DFT results

Compound, Space group, System, Method, Remark, Result
ordered Cd0.4Zn0.6S0.2Se0.8, "R3m, #160", -, TASK, -, electron effective mass 0.17 electron masses
InGa2P2As, I-4m2, -, DFT (r2SCAN), -, formation energy -0.43 eV per atom
Mg2RuIn, "P6_3/mmc, #194", -, DFT (PBEsol), -, lowest optical phonon at the zone centre (negative if imaginary) 66.76 cm⁻¹
Co8RhPt, "P4/m, #83", -, hybrid DFT (HSE06), -, formation energy -0.28 eV per atom
Ti2Ta2Ru, "I4/mmm, #139", -, hybrid DFT (HSE06), -, volume 16.4 Å³ per atom
NiPt, "Pm-3m, #221", -, vdW-DF3-opt2, without LO-TO splitting, highest zone-center phonon 214 cm⁻¹
Li5NI2, "Immm, #71", -, DFT (PBEsol), -, shear modulus (Hill average) 13.83 GPa; Young's modulus (Hill average) 35.06 GPa; Poisson's ratio (Hill average) 0.268; longitudinal speed of sound in a polycrystal 3.699 km/s; transverse speed of sound in a polycrystal 2.084 km/s
ordered BeZn1.5Cd0.5S2Te, "P1, #1", -, DFT (LDA), -, electron effective mass 0.17 electron masses
B4NP2Sb, "P3m1, #156", -, DFT (PBEsol), -, lowest optical phonon at the zone centre (negative if imaginary) -56.46 cm⁻¹
NaSrAs, "F-43m, #216", -, optB88-vdW, -, electron effective mass 0.18 electron masses
ordered Cd0.25Zn0.75Se0.5Te0.5, "Pm, #6", biaxially strained by -3.6% in the (010) plane, SOGGA, -, volume 25.2 Å³ per atom
AgCu2I4, "I-4, #82", -, PET-OMat-S (machine-learned potential), -, volume 33.2 Å³ per atom